When forsterite (magnesium orthosilicate) (Pnma, orthorhombic) is calculated with HSE06, the calculated least direct gap is 6.70 eV. Measurements on it find a band gap of 8.7 eV (forsterite, 300 K, normal-incidence specular reflectance). When elpasolite cesium sodium bismuth chloride is calculated with r2SCAN0, the calculated least direct gap is 5.86 eV. When NaSb (sodium antimonide) (P2$_{1}$/c, monoclinic) (after r2SCAN+rVV10 structural relaxation) is calculated with mBJ, the calculated least direct gap is 1.00 eV. In the lab, it shows a band gap of 0.82 eV. We ran r2SCAN0 on molybdenum tribromide (Pmmn, orthorhombic) and found that its calculated least direct gap is 4.49 eV.